Calculated properties

diamond cubic Si in Fd-3m, interstitial Cr by DFT (r2SCAN) -> distance from the Cr atom to its nearest neighbour, Si (charge +1) 2.45 Å, distance from the Cr atom to its nearest neighbour, Si (charge 0) 2.41 Å
AuAl in No. 11, antisite mixing between the sublattices, long-range atomic order 0.00, ordered limit 1, random limit 0 by LDA on PBEsol geometries (remark: the perfect host distorts too; the lattice partly rebuilt itself on relaxing; a cell changed shape, which a film might not allow; not fully relaxed) -> density of states at the Fermi level 0.29 states/(eV atom), energy above the perfect crystal 0.156 eV/atom
the reaction 2 WO2Cl2(g) → W(s) + WOCl4(g) + 3/2 O2(g) by rev-vdW-DF2 (remark: this method missed its lab check, putting depositions too far uphill) -> electronic reaction energy 7.51 eV, reaction free energy with each gas at 1 bar (200 °C) 7.29 eV, reaction free energy with each gas at 1 bar (300 °C) 7.25 eV, reaction free energy with each gas at 1 bar (400 °C) 7.21 eV
amorphous SiO2 with 4.1 OH per nm², etch step (*O)3Si(OH) + HF(g) → (*O)2SiF(OH) + *OH (HF breaking the Si-O back bond), at a site where one Si atom starts bonded to O at 1.59, O at 1.61, O at 1.64, O at 1.65 Å, 1.45 nm² cell by transition-state theory on RPBE//r²SCAN+rVV10 (remark: r2SCAN+rVV10 missed its lab check on barriers; a higher saddle may lie on the way; one patch of a glass that a learned potential made; one site of one small amorphous model; the surface is metastable, as it has a lower form) -> log10 of the rate of crossing the barrier in s⁻¹ (from the gas at 1 Torr, per free site, 25 °C) -15.9, log10 of the rate of crossing the barrier in s⁻¹ (from the gas at 1 Torr, per free site, 250 °C) -8.2, log10 of the rate of crossing the barrier in s⁻¹ (from the gas at 1 Torr, per free site, 600 °C) -3.9, log10 of the rate constant of crossing the barrier in s⁻¹ (from the adsorbed state, 25 °C) -12.2, log10 of the rate constant of crossing the barrier in s⁻¹ (from the adsorbed state, 250 °C) -1.5, log10 of the rate constant of crossing the barrier in s⁻¹ (from the adsorbed state, 600 °C) 4.2
Cu2O(100) with 5.6 bridging OH per nm² (a model of copper's native oxide), reaction Mo(C6H6)2 → C12H11Mo* + H* (by C-H scission), 1.43 nm² cell, gas at 10 Pa by transition-state theory on rev-vdW-DF2//r²SCAN+rVV10 (remark: this method missed its lab check on sticking probabilities; a lower path may exist; a structure isn't fully relaxed) -> log10 of the forward rate per site in s⁻¹, ignoring the reverse reaction (250 °C) -6.8
surface-fluorinated wurtzite ZnO(10-10), θ(F) = 11.9 nm⁻², reaction Zn* + F* + H2(g) → ZnH* + HF(g) at a top Zn atom (originally bonded to 4 F and 1 O), in-plane supercell area: 1.34 nm2 by HSE06-D3(BJ)//r²SCAN+rVV10 (remark: not checked against measurements; a state may be metastable; the surface is metastable, as it has a lower form) -> reaction energy of the ligand's uptake 0.91 eV
HfZrO<sub>4</sub> in No. 7, point defect N<sub>O</sub>, polar orthorhombic phase, Hf and Zr in alternate (001) planes, charge +2, spin 1/2, on the O site with 2 Hf and 1 Zr at a mean 2.11 Å, about C1 symmetry, nucleus: O with 1 N at 1.38 Å, 2 Hf at 2.21 to 2.29 Å and 1 Zr at 2.45 Å, 1.38 Å from the atom with the most spin by DD-PBE0 on HSE06 geometries -> isotropic ¹⁷O hyperfine coupling a -11.8 MHz, axial ¹⁷O hyperfine coupling b (A∥ = a + 2b) -25.5 MHz, quadrupole coupling eQVzz/h of ¹⁷O -11.1 MHz, net spin on the atom (in its Voronoi cell) 0.140 electrons
InGaZnO<sub>4</sub> in No. 10, V<sub>In</sub>-Si<sub>Ga</sub>, Ga and Zn ordered in rows, charge -2, C1 symmetry, local vibrational mode: the 3rd highest of 4 by DFT (r2SCAN) (remark: its lab check passed, but had no case like this) -> harmonic wavenumber 826 cm-1, harmonic wavenumber (³⁰Si in place of ²⁸Si at the defect's Si) 816 cm-1, harmonic wavenumber (¹⁸O in place of ¹⁶O at an O 1.66 Å from the defect's Si) 810 cm-1
Pt<sub>2</sub>Si in No. 139, point defect Pt<sub>Si</sub> by r²SCAN + dilute-defect thermodynamics (remark: not checked against measurements) -> effective formation energy at low temperature (stoichiometric crystal) 2.86 eV
SiO* → O* + Si* on Si-terminated PtSi(011) (b < a < c setting) by harmonic transition-state theory on RPBE//rev-vdW-DF2 -> log10 of the forward rate constant in s⁻¹ (200 °C) 2.5, log10 of the forward rate constant in s⁻¹ (300 °C) 4.4, log10 of the forward rate constant in s⁻¹ (400 °C) 5.7, log10 of the reaction probability per collision from the gas (300 °C) 0.0
*CH<sub>2</sub>CHC → *CHCHC + *H on the Co/Si-terminated CoSi(100) facet by harmonic transition-state theory on optB88-vdW//rev-vdW-DF2 (remark: the same calculation in rev-vdW-DF2 missed its lab check on barriers; the saddle is mainly another motion than the bond's breaking) -> log10 of the forward rate constant in s⁻¹ (200 °C) 4.9, log10 of the forward rate constant in s⁻¹ (300 °C) 6.4, log10 of the forward rate constant in s⁻¹ (400 °C) 7.4, log10 of the backward rate constant in s⁻¹ (300 °C, per site at unit coverages) 8.6
Σ11 (113)[1-10] symmetric tilt grain boundary in CsCl-type NiAl by r²SCAN + Landauer transport (remark: this method missed its lab check on pure metals' clean boundaries) -> specific resistance 0.479 fΩ m², mean electron reflection probability 32.8 %, Landauer conductance per area 0.6842 ×10¹⁵ S/m²